Computed values

r²SCAN+rVV10 with HSE06 band edges run on Ta(100) on top of InGaN₂(010) [wurtzite (10-10)] (remark: this method failed a lab check: a barrier's change between two metals on one substrate) finished: electron injection barrier = -0.458 eV, hole injection barrier = 2.05 eV